Calculated properties

tetragonal WGeSi(1 1 0) in I4mm, #107 (film 11.6 angstroms in thickness) was studied in r²SCAN, where its DOS near E_F (about ±0.2 eV) equals 0.540 states/eV per atom.